Simulation summary

1. decomposition of SiH3Cl* to SiH3* + Cl* over silicon-terminated NbSi2(10-12) with preadsorbed iodine (5.2 atoms/nm²), cell cross-section 1.53 nm^2: RPBE//rev-vdW-DF2 (remark: the layer rearranges into a higher form than its reference, and a lower one may exist; an adsorbed state may be short-lived; the saddle has no imaginary mode on a rigid slab; the surface itself rearranges) reverse barrier height, Eb,rev, from products at infinite separation on the surface 1.25 eV
2. SiH3CH3* → CH3* + SiH3* on Cl-precovered, Si-terminated NiSi2(111) (9.5 Cl/nm²), cell cross-section 1.15 nm^2: optB88-vdW//rev-vdW-DF2 (remark: the same calculation in rev-vdW-DF2 missed its lab check on clean surfaces' barriers; the surface itself rearranges; the layer rearranges into a higher form than its reference, and a lower one may exist; the barrier may be too high, as the path starts above the reactants' lowest state) reverse barrier height, Eb,rev, from products at infinite separation on the surface 1.96 eV
3. N2H4* → 2 NH2* on Cp-precovered Ir(111) (1.9 Cp/nm²), slab area 1.61 × 10⁻¹⁴ cm² per cell: r2SCAN+rVV10//rev-vdW-DF2 (remark: the same calculation in rev-vdW-DF2 missed its lab check on clean surfaces' barriers; the layer rearranges into a lower form than its reference; the layer has a lower arrangement that the search missed) reverse barrier height, Eb,rev, from products at infinite separation on the surface 1.46 eV
4. reaction Si2H6* → 2 SiH3* on Ni-terminated δ-Ni2Si(100) (axes b < a < c) precovered with 2.9 PF3 per nm², cell cross-section 1.05 nm^2: r2SCAN+rVV10//rev-vdW-DF2 (remark: the same calculation in rev-vdW-DF2 missed its lab check on clean surfaces' barriers; the layer rearranges into a higher form than its reference, and a lower one may exist; the barrier may be too high, as the path starts above the reactants' lowest state; the saddle has no imaginary mode on a rigid slab; the barrier may be too low, as DFT didn't follow the whole path; an earlier saddle may be higher) reverse barrier height, Eb,rev, from products at infinite separation on the surface 1.60 eV
5. H loss from adsorbed SiH2I2 to give SiHI2* and H* on the Co/Si termination of CoSi(100) after preadsorption of 3.4 CH2CHCH2/nm², cell cross-section 1.17 nm^2: RPBE//rev-vdW-DF2 (remark: the layer rearranges into a higher form than its reference, and a lower one may exist; the top lies below the separated reactants or products) reverse barrier height, Eb,rev, from products at infinite separation on the surface 0.12 eV, apparent activation energy relative to the gas-phase reactant 0.48 eV
6. the reaction O3* → O2* + O* on Rh(111) precovered with 9.9 CO per nm², 1.01 nm² cell: rev-vdW-DF2 (remark: this method missed its lab check on clean surfaces' barriers) reverse barrier height, Eb,rev, from products at infinite separation on the surface 1.87 eV, apparent activation energy relative to the gas-phase reactant -2.09 eV
7. adsorbed Ru(chd)(CO)3 → adsorbed Ru(cyclo[CH2CHCHCHCHCH])(CO)3 + adsorbed H on Ru(10-15) pre-covered by CO at 5.9 nm⁻², 1.69 nm² cell, chd: 1,3-cyclohexadiene: RPBE//rev-vdW-DF2 (remark: an adsorbate's ring lies on the surface, and has nearly left its metal; an adsorbed state may be short-lived; the barrier may be far too high, as the path may not begin at the reactant's lowest pose) reverse barrier height, Eb,rev, from products at infinite separation on the surface 2.57 eV
8. cleavage of Si3H8* into SiH3SiHSiH3* and H* on CsCl-structured RuSi(110) with Ru/Si termination and 14.4 preadsorbed Si per nm², cell cross-section 0.97 nm^2: RPBE//rev-vdW-DF2 (remark: the surface itself rearranges) reverse barrier height, Eb,rev, from products at infinite separation on the surface 1.20 eV, apparent activation energy relative to the gas-phase reactant 0.96 eV
9. the reaction CO* → C* + O* on Al-terminated RuAl(100) precovered with 11.2 CO per nm², 1.07 nm² cell: optB88-vdW//rev-vdW-DF2 (remark: the same calculation in rev-vdW-DF2 missed its lab check on clean surfaces' barriers; an adsorbed state may be short-lived; the layer rearranges into a higher form than its reference, and a lower one may exist; the surface itself rearranges) reverse barrier height, Eb,rev, from products at infinite separation on the surface 1.56 eV
10. decomposition of SiHCl3* to SiCl3* + H* over silicon-terminated Mo3Si(110) with preadsorbed carbon (8.9 atoms/nm²), cell cross-section 1.35 nm^2: rev-vdW-DF2 (remark: this method missed its lab check on clean surfaces' barriers; the surface itself rearranges; an adsorbed state may be short-lived; may include a further rebuilding of the surface) reverse barrier height, Eb,rev, from products at infinite separation on the surface 1.71 eV
11. the reaction SiH4* → SiH3* + H* on Si-terminated tetragonal MoSi2(112) precovered with 6.5 Br per nm², 1.24 nm² cell: rev-vdW-DF2 (remark: this method missed its lab check on clean surfaces' barriers; the surface itself rearranges; the layer rearranges into a higher form than its reference, and a lower one may exist; the layer has a lower arrangement that the search missed) reverse barrier height, Eb,rev, from products at infinite separation on the surface 0.58 eV
12. cleavage of Si3H8* into SiH3SiHSiH3* and H* on the (111) face of Ni/Si-terminated NiSi predosed with 1.9 acac per square nanometre, 1.54 nm² cell, acac: acetylacetonate: r2SCAN+rVV10//rev-vdW-DF2 (remark: the same calculation in rev-vdW-DF2 missed its lab check on clean surfaces' barriers; the top lies below the separated reactants or products) reverse barrier height, Eb,rev, from products at infinite separation on the surface 1.37 eV
13. reaction H2* → 2 H* on Si-terminated tetragonal WSi2(112) precovered with 9.6 Cl per nm², cell cross-section 1.24 nm^2: rev-vdW-DF2 (remark: this method missed its lab check on clean surfaces' barriers; the surface itself rearranges; the layer rearranges into a lower form than its reference; the barrier may be far too high, as the path may not begin at the reactant's lowest pose; the saddle has no imaginary mode on a rigid slab; counts from the reactant's rearranged layer; the search may have missed a lower arrangement of the layer; may include a further rebuilding of the surface; DFT didn't follow the whole path) reverse barrier height, Eb,rev, from products at infinite separation on the surface 0.82 eV
14. reaction SiH2I2* → SiH2I* + I* on Si-terminated IrSi(011) (axes b < a < c) precovered with 2.5 CH2CHCH2 per nm², cell cross-section 1.57 nm^2: RPBE//rev-vdW-DF2 (remark: the saddle is mainly another motion than the bond's breaking) reverse barrier height, Eb,rev, from products at infinite separation on the surface 2.56 eV
15. HCHO* dissociation into HCO* + H* on the Mo(110) surface at an acac coverage of 2.3 nm⁻², 1.75 nm² cell, acac: acetylacetonate: r2SCAN+rVV10//rev-vdW-DF2 (remark: the same calculation in rev-vdW-DF2 missed its lab check on clean surfaces' barriers; the layer rearranges into a higher form than its reference, and a lower one may exist; the layer has a lower arrangement that the search missed) reverse barrier height, Eb,rev, from products at infinite separation on the surface 0.86 eV
16. the reaction Si3H8* → SiH3SiH2* + SiH3* on Si-terminated CoSi2(111) precovered with 1.8 PF3 per nm², 1.12 nm² cell: optB88-vdW//rev-vdW-DF2 (remark: the same calculation in rev-vdW-DF2 missed its lab check on clean surfaces' barriers; an adsorbed state may be short-lived) reverse barrier height, Eb,rev, from products at infinite separation on the surface 1.92 eV